Crystal & System & Method & Remark & Result \\
\hline
a-In–Ga–Zn–O with cation ratio In:Ga:Zn = 3:1:2 & metal with a share of the trapped electrons at an O vacancy holding one H (charge -1; with two electrons trapped on metals) & HSE06 on r²SCAN geometries & such values missed their lab check; a learned potential made the glass; most sites may ionize in a larger cell; some sites aren't minima in HSE06; most sites are probably less stable than at charge +1 & size of the quadrupole coupling C_Q of ⁷¹Ga (mean over 6 sites where that is Ga) 18.3 MHz; size of the quadrupole coupling C_Q of ⁷¹Ga (lowest of 6 sites where that is Ga) 13.2 MHz; size of the quadrupole coupling C_Q of ⁷¹Ga (highest of 6 sites where that is Ga) 23.2 MHz; scatter (1σ) of the size of the quadrupole coupling C_Q of ⁷¹Ga (over 6 sites where that is Ga) 3.3 MHz \\
amorphous InGaZnO4 of low density (5.53 g/cm³) & metal atom (of those within 4 Å) whose 1s level changes most at interstitial H (charge +1) & LAK on r²SCAN geometries & such values missed their lab check; a learned potential made the glass; some sites include a lasting rearrangement of the glass & size of the quadrupole coupling C_Q of ⁷¹Ga (mean over 12 sites where that is Ga) 18.5 MHz; size of the quadrupole coupling C_Q of ⁷¹Ga (lowest of 12 sites where that is Ga) 8.9 MHz; size of the quadrupole coupling C_Q of ⁷¹Ga (highest of 12 sites where that is Ga) 29.3 MHz; scatter (1σ) of the size of the quadrupole coupling C_Q of ⁷¹Ga (over 12 sites where that is Ga) 5.2 MHz; size of the quadrupole coupling C_Q of ⁷¹Ga (mean over the 9 sites where it's bonded to 4 O) 17.5 MHz; size of the quadrupole coupling C_Q of ⁷¹Ga (mean over the 3 sites where it's bonded to 5 O) 21.7 MHz \\